First-principles data

Calculations on Si: silicon with 1 P added and 3 Si removed, in charge state +1, structure b8f67a with PBEsol yield an E_rel (start = 0) of -0.85 eV.